monoclinic (P21/c) HfO2 with Sn on 3.12% of the cation sites, stress-free, one quasi-random Hf31SnO64 cell
functional: r2SCAN+rVV10
monoclinic β angle: 99.2 °
unit-cell volume per cation site: 34.26 Å³

monoclinic P21/c Hf$_{0.5}$Zr$_{0.5}$O$_{2}$ with 6.25% La substitution on the cation sublattice and, on the O sublattice, 1.56% charge-compensating plus 3.12% uncompensated vacancies, stress-free, one quasi-random Hf15Zr15La2O61 cell
functional: r2SCAN+rVV10
monoclinic β angle: 98.3 °
unit-cell volume per cation site: 34.95 Å³

monoclinic (P21/c) Hf0.5Zr0.5O2 with Gd on 12.5% of the cation sites and Ta on 12.5% of the cation sites, stress-free, one quasi-random Hf12Zr12Gd4Ta4O64 cell
functional: r2SCAN+rVV10
monoclinic β angle: 98.9 °
unit-cell volume per cation site: 35.02 Å³

P:Hf$_{0.5}$Zr$_{0.5}$O$_{2}$, monoclinic P21/c, with P on 12.5% and compensating vacancies on 3.12% of the cation sites, stress-free, one quasi-random Zr14Hf13P4O64 cell
functional: r2SCAN+rVV10
monoclinic β angle: 97.1 °
unit-cell volume per cation site: 34.31 Å³

monoclinic (P21/c) Hf0.5Zr0.5O2 with Er on 12.5% of the cation sites and compensating vacancies on 3.12% of the O sites, stress-free, one quasi-random Hf14Zr14Er4O62 cell
functional: r2SCAN+rVV10
monoclinic β angle: 98.9 °
unit-cell volume per cation site: 35.25 Å³

monoclinic P21/c Hf$_{0.75}$Zr$_{0.25}$O$_{2}$ with uncompensated V_O on 4.69% of the O sites, stress-free, one quasi-random Hf24Zr8O61 cell
functional: r2SCAN+rVV10
monoclinic β angle: 99.0 °
unit-cell volume per cation site: 34.21 Å³

monoclinic ZrO$_{2}$, space group P21/c, doped with gallium (12.5% of cation sites) and containing 3.12% compensating oxygen vacancies, stress-free, one quasi-random Zr28Ga4O62 cell
functional: r2SCAN+rVV10
monoclinic β angle: 98.6 °
unit-cell volume per cation site: 34.22 Å³

monoclinic ZrO$_{2}$, space group P21/c, doped with chromium (6.25% of cation sites) and containing 1.56% compensating oxygen vacancies, stress-free, one quasi-random Zr30Cr2O63 cell
functional: r2SCAN+rVV10
monoclinic β angle: 99.2 °
unit-cell volume per cation site: 34.91 Å³
total spin moment of the supercell, FM-initialized: 6 μ_B

P21/c HfO$_{2}$ doped with 25% Zr on cation sites, the dopants filling adjacent cation planes in turn perpendicular to the b axis of the polar phase, stress-free, Hf24Zr8O64 cell
functional: r2SCAN+rVV10
monoclinic β angle: 99.2 °
unit-cell volume per cation site: 34.44 Å³

monoclinic (P21/c) ZrO2 with Sc on 6.25% of the cation sites and compensating vacancies on 1.56% of the O sites, clamped to the polar phase's (001) plane at -2% biaxial strain, in its own lowest orientation, one quasi-random Zr30Sc2O63 cell
functional: r2SCAN+rVV10
monoclinic β angle: 97.9 °
unit-cell volume per cation site: 33.99 Å³
half the trace of the in-plane stress tensor (tensile positive): -9.5 GPa

monoclinic HfO$_{2}$, space group P21/c, doped with scandium (6.25% of cation sites) and containing 1.56% compensating oxygen vacancies, clamped to the polar phase's (001) plane at -1% biaxial strain, in its own lowest orientation, one quasi-random Hf30Sc2O63 cell
functional: r2SCAN+rVV10
monoclinic β angle: 98.4 °
unit-cell volume per cation site: 33.63 Å³
half the trace of the in-plane stress tensor (tensile positive): -5.3 GPa

monoclinic Hf$_{0.5}$Zr$_{0.5}$O$_{2}$, space group P21/c, doped with dysprosium (12.5% of cation sites) and containing 3.12% compensating oxygen vacancies, stress-free, one quasi-random Hf14Zr14Dy4O62 cell
functional: r2SCAN+rVV10
monoclinic β angle: 98.8 °
unit-cell volume per cation site: 35.36 Å³

Te-doped monoclinic Hf$_{0.5}$Zr$_{0.5}$O$_{2}$ (P21/c) with 6.25% of cation sites substituted, stress-free, one quasi-random Hf15Zr15Te2O64 cell
functional: r2SCAN+rVV10
monoclinic β angle: 99.2 °
unit-cell volume per cation site: 35.09 Å³

monoclinic (P21/c) Hf0.5Zr0.5O2 with Bi on 18.8% of the cation sites and compensating vacancies on 4.69% of the O sites, stress-free, one quasi-random Hf13Zr13Bi6O61 cell
functional: r2SCAN+rVV10
monoclinic β angle: 98.0 °
unit-cell volume per cation site: 36.43 Å³

monoclinic (P21/c) HfO2 with Nd on 6.25% of the cation sites and compensating vacancies on 1.56% of the O sites, clamped to the polar phase's (001) plane at +2% biaxial strain, in its own lowest orientation, one quasi-random Hf30Nd2O63 cell
functional: r2SCAN+rVV10
monoclinic β angle: 99.3 °
unit-cell volume per cation site: 34.98 Å³
half the trace of the in-plane stress tensor (tensile positive): -0.4 GPa

gadolinium and silicon co-doped monoclinic Hf$_{0.5}$Zr$_{0.5}$O$_{2}$ (P21/c) on 12.5% and 6.25% of cation sites respectively, with 3.12% of O sites vacant for charge compensation, stress-free, one quasi-random Hf13Zr13Gd4Si2O62 cell
functional: r2SCAN+rVV10
monoclinic β angle: 100.2 °
unit-cell volume per cation site: 35.38 Å³